- TeO3 (Im-3): DFT (r2SCAN) electronic permittivity by r2SCAN 4.42
- Mg2GeO4 (Fd-3m): DFT (r2SCAN) electronic permittivity by r2SCAN 3.17
- BiScHf2O8 (P2): DFT (r2SCAN) electronic permittivity by r2SCAN 4.92
- Ca2SnO4 (Pbam): DFT (r2SCAN) electronic permittivity by r2SCAN 3.66
- YScO3 (R3c): DFT (r2SCAN) electronic permittivity by r2SCAN 4.17
- α-quartz SiO2 (P3221): DFT (r2SCAN) electronic permittivity by r2SCAN 2.38; vs experiment: electronic permittivity 2.4 (α-quartz)
- ordered BeTe0.5Se0.5 (I-42d): DFT (r2SCAN) electronic permittivity by r2SCAN 6.32
- Cu2Mg3S4 (R-3m): DFT (r2SCAN) electronic permittivity by r2SCAN 6.07
- LaY2BiTa2O12 (P2/c): DFT (r2SCAN) electronic permittivity by r2SCAN 4.57
- Y2BiInTa2O12 (P2/c): DFT (r2SCAN) electronic permittivity by r2SCAN 4.72
- B4C (P21/m): DFT (r2SCAN) electronic permittivity by r2SCAN 6.78
- Hf2SnO6 (P42/mnm): DFT (r2SCAN) electronic permittivity by r2SCAN 4.24